Computed values

erbium oxysulphide (Er₂O₂S) (P3̄m1) by r²SCAN -> Er 5d PDOS per atom integrated over occupied states 1.4, VBM-referenced center of mass of the occupied Er 5d partial DOS -3.14 eV, O 2p PDOS per atom integrated over occupied states 4.9, VBM-referenced center of mass of the occupied O 2p partial DOS -2.83 eV, S 3p PDOS per atom integrated over occupied states 4.8, VBM-referenced center of mass of the occupied S 3p partial DOS -1.63 eV
K₃ThU₂O₉ (P3m1) by r²SCAN+U -> K 3p PDOS per atom integrated over occupied states 6.0, VBM-referenced center of mass of the occupied K 3p partial DOS -13.15 eV, Th 6d PDOS per atom integrated over occupied states 1.4, VBM-referenced center of mass of the occupied Th 6d partial DOS -3.51 eV, Th 5f PDOS per atom integrated over occupied states 0.7, VBM-referenced center of mass of the occupied Th 5f partial DOS -2.44 eV
SrMgAl₂Ge₂ (P3̄m1) by r²SCAN -> Al 3p PDOS per atom integrated over occupied states 2.2, DOS-weighted average of E − E_F over occupied Al 3p states -4.48 eV, Ge 4s PDOS per atom integrated over occupied states 1.5, DOS-weighted average of E − E_F over occupied Ge 4s states -8.71 eV, Ge 4p PDOS per atom integrated over occupied states 3.4, DOS-weighted average of E − E_F over occupied Ge 4p states -3.37 eV
CaSc₂Au₄In (R3̄m) by r²SCAN -> In 5p PDOS per atom integrated over occupied states 2.8, DOS-weighted average of E − E_F over occupied In 5p states -3.33 eV
Tl₃GaBr₆ (Cmc2₁) by r²SCAN+rVV10 -> Br 4p PDOS per atom integrated over occupied states 5.3, VBM-referenced center of mass of the occupied Br 4p partial DOS -1.86 eV
BaRhZnIn (R3m) by r²SCAN -> In 5s PDOS per atom integrated over occupied states 1.5, DOS-weighted average of E − E_F over occupied In 5s states -5.50 eV, In 5p PDOS per atom integrated over occupied states 2.6, DOS-weighted average of E − E_F over occupied In 5p states -2.33 eV
C₈H₁₅F₆N₂P (P2₁/m) by r²SCAN+rVV10 -> N 2p PDOS per atom integrated over occupied states 3.1, VBM-referenced center of mass of the occupied N 2p partial DOS -5.33 eV, F 2p PDOS per atom integrated over occupied states 5.6, VBM-referenced center of mass of the occupied F 2p partial DOS -4.13 eV
lizardite-1T (Mg₃Si₂O₅(OH)₄) by r²SCAN+rVV10 -> H 1s PDOS per atom integrated over occupied states 0.3, VBM-referenced center of mass of the occupied H 1s partial DOS -5.19 eV, Si 3p PDOS per atom integrated over occupied states 0.9, VBM-referenced center of mass of the occupied Si 3p partial DOS -5.20 eV, O 2p PDOS per atom integrated over occupied states 5.3, VBM-referenced center of mass of the occupied O 2p partial DOS -2.79 eV
Rh2PdIn3 (P4/mmm) by r²SCAN -> Rh 4d PDOS per atom integrated over occupied states 8.5, DOS-weighted average of E − E_F over occupied Rh 4d states -2.50 eV, Pd 4d PDOS per atom integrated over occupied states 9.4, DOS-weighted average of E − E_F over occupied Pd 4d states -3.42 eV, In 5s PDOS per atom integrated over occupied states 0.9, DOS-weighted average of E − E_F over occupied In 5s states -6.99 eV
Pa₂MgIr₂ (P4/mbm) by r²SCAN -> Pa 6d PDOS per atom integrated over occupied states 3.4, DOS-weighted average of E − E_F over occupied Pa 6d states -2.89 eV, Pa 5f PDOS per atom integrated over occupied states 1.6, DOS-weighted average of E − E_F over occupied Pa 5f states -1.59 eV, Ir 5d PDOS per atom integrated over occupied states 7.8, DOS-weighted average of E − E_F over occupied Ir 5d states -3.25 eV
La2NiGe (P21/m) by r²SCAN -> La 5d PDOS per atom integrated over occupied states 2.2, DOS-weighted average of E − E_F over occupied La 5d states -1.78 eV, La 4f PDOS per atom integrated over occupied states 0.2, DOS-weighted average of E − E_F over occupied La 4f states -1.35 eV, Ni 3d PDOS per atom integrated over occupied states 8.8, DOS-weighted average of E − E_F over occupied Ni 3d states -1.85 eV
ScTiIn₂ (P4/mmm) by r²SCAN -> In 5p PDOS per atom integrated over occupied states 2.5, DOS-weighted average of E − E_F over occupied In 5p states -2.85 eV
Ba₂Pb (Pnma) by r²SCAN -> Ba 5p PDOS per atom integrated over occupied states 6.0, VBM-referenced center of mass of the occupied Ba 5p partial DOS -14.29 eV, Pb 6s PDOS per atom integrated over occupied states 1.8, VBM-referenced center of mass of the occupied Pb 6s partial DOS -7.72 eV, Pb 6p PDOS per atom integrated over occupied states 4.4, VBM-referenced center of mass of the occupied Pb 6p partial DOS -0.89 eV
Ba2CuSn3 (Fmmm) by r²SCAN -> Sn 5p PDOS per atom integrated over occupied states 3.4, DOS-weighted average of E − E_F over occupied Sn 5p states -2.08 eV
K₂BaPu₃O₁₂ (P1̄) by r²SCAN+U -> K 3p PDOS per atom integrated over occupied states 6.0, VBM-referenced center of mass of the occupied K 3p partial DOS -12.04 eV, Ba 5p PDOS per atom integrated over occupied states 5.9, VBM-referenced center of mass of the occupied Ba 5p partial DOS -10.79 eV, Pu 6d PDOS per atom integrated over occupied states 1.6, VBM-referenced center of mass of the occupied Pu 6d partial DOS -3.48 eV
TmCu2Ge2 (I4/mmm) by r²SCAN -> Ge 4p PDOS per atom integrated over occupied states 3.3, DOS-weighted average of E − E_F over occupied Ge 4p states -3.79 eV
Lu5Y11O24 (P1) by r²SCAN -> Lu 5d PDOS per atom integrated over occupied states 1.2, VBM-referenced center of mass of the occupied Lu 5d partial DOS -2.20 eV, Lu 4f PDOS per atom integrated over occupied states 14, VBM-referenced center of mass of the occupied Lu 4f partial DOS -1.43 eV, Y 4d PDOS per atom integrated over occupied states 1.2, VBM-referenced center of mass of the occupied Y 4d partial DOS -2.20 eV
MgHgSnS₄ (Imma) by r²SCAN -> Hg 5d PDOS per atom integrated over occupied states 9.9, VBM-referenced center of mass of the occupied Hg 5d partial DOS -6.02 eV, Sn 5s PDOS per atom integrated over occupied states 1.2, VBM-referenced center of mass of the occupied Sn 5s partial DOS -7.70 eV, Sn 5p PDOS per atom integrated over occupied states 2.0, S 3p PDOS per atom integrated over occupied states 4.9
GaAl2VO6 (R3) by r²SCAN+U -> Ga 4s PDOS per atom integrated over occupied states 0.5, VBM-referenced center of mass of the occupied Ga 4s partial DOS -7.53 eV, Ga 4p PDOS per atom integrated over occupied states 0.7, VBM-referenced center of mass of the occupied Ga 4p partial DOS -5.57 eV, Al 3p PDOS per atom integrated over occupied states 0.7, VBM-referenced center of mass of the occupied Al 3p partial DOS -5.70 eV
Sc8Al2Sn (C2/m) by r²SCAN -> Sn 5p PDOS per atom integrated over occupied states 3.4, DOS-weighted average of E − E_F over occupied Sn 5p states -2.63 eV
LiCoBO₃ (P1̄) by r²SCAN+U -> Co 3d PDOS per atom integrated over occupied states 7.2, VBM-referenced center of mass of the occupied Co 3d partial DOS -2.34 eV, B 2p PDOS per atom integrated over occupied states 1.0, VBM-referenced center of mass of the occupied B 2p partial DOS -5.06 eV, O 2p PDOS per atom integrated over occupied states 5.1, VBM-referenced center of mass of the occupied O 2p partial DOS -3.40 eV
Na₂AgBr₃ (Immm) by r²SCAN+rVV10 -> Ag 4d PDOS per atom integrated over occupied states 9.9, VBM-referenced center of mass of the occupied Ag 4d partial DOS -2.10 eV, Br 4p PDOS per atom integrated over occupied states 5.7, VBM-referenced center of mass of the occupied Br 4p partial DOS -2.34 eV
BaLaPd8B2 (P6/mmm) by r²SCAN -> Ba 5p PDOS per atom integrated over occupied states 5.9, DOS-weighted average of E − E_F over occupied Ba 5p states -13.17 eV, La 5d PDOS per atom integrated over occupied states 1.9, DOS-weighted average of E − E_F over occupied La 5d states -3.76 eV, La 4f PDOS per atom integrated over occupied states 0.2, DOS-weighted average of E − E_F over occupied La 4f states -2.93 eV
Hg(PF₆)I (P1) by r²SCAN+rVV10 -> F 2p PDOS per atom integrated over occupied states 5.6, VBM-referenced center of mass of the occupied F 2p partial DOS -4.28 eV
HfZrTa2Si2 (I4mm) by r²SCAN -> Hf 5d PDOS per atom integrated over occupied states 3.1, DOS-weighted average of E − E_F over occupied Hf 5d states -2.03 eV, Zr 4d PDOS per atom integrated over occupied states 3.1, DOS-weighted average of E − E_F over occupied Zr 4d states -1.91 eV, Ta 5d PDOS per atom integrated over occupied states 4.1, DOS-weighted average of E − E_F over occupied Ta 5d states -2.28 eV
RbPtAtO₆ (P312) by r²SCAN -> Rb 4p PDOS per atom integrated over occupied states 6.0, VBM-referenced center of mass of the occupied Rb 4p partial DOS -8.61 eV, Pt 5d PDOS per atom integrated over occupied states 7.4, VBM-referenced center of mass of the occupied Pt 5d partial DOS -3.93 eV, At 6p PDOS per atom integrated over occupied states 1.7, VBM-referenced center of mass of the occupied At 6p partial DOS -5.84 eV
ScRu₂Ga₂ (P4/mbm) by r²SCAN -> Ga 4p PDOS per atom integrated over occupied states 2.2, DOS-weighted average of E − E_F over occupied Ga 4p states -3.81 eV
Ta2AlB (P63/mmc) by r²SCAN -> Ta 5d PDOS per atom integrated over occupied states 3.9, DOS-weighted average of E − E_F over occupied Ta 5d states -2.68 eV, Al 3p PDOS per atom integrated over occupied states 2.2, DOS-weighted average of E − E_F over occupied Al 3p states -2.88 eV, B 2p PDOS per atom integrated over occupied states 2.5, DOS-weighted average of E − E_F over occupied B 2p states -3.25 eV
TiFeCoGa (F-43m) by r²SCAN -> Ga 4s PDOS per atom integrated over occupied states 1.2, VBM-referenced center of mass of the occupied Ga 4s partial DOS -7.93 eV, Ga 4p PDOS per atom integrated over occupied states 2.7, VBM-referenced center of mass of the occupied Ga 4p partial DOS -3.85 eV
La₃Ag₃Ga (C2/m) by r²SCAN -> Ga 4s PDOS per atom integrated over occupied states 1.3, DOS-weighted average of E − E_F over occupied Ga 4s states -6.19 eV, Ga 4p PDOS per atom integrated over occupied states 2.4, DOS-weighted average of E − E_F over occupied Ga 4p states -1.73 eV
Pd6Ga2P (P-62m) by r²SCAN -> P 3p PDOS per atom integrated over occupied states 3.4, DOS-weighted average of E − E_F over occupied P 3p states -5.31 eV
BaNi2Rh (R3m) by r²SCAN -> Ba 5p PDOS per atom integrated over occupied states 6.0, DOS-weighted average of E − E_F over occupied Ba 5p states -13.68 eV, Ni 3d PDOS per atom integrated over occupied states 8.8, DOS-weighted average of E − E_F over occupied Ni 3d states -1.86 eV, Rh 4d PDOS per atom integrated over occupied states 8.6, DOS-weighted average of E − E_F over occupied Rh 4d states -2.67 eV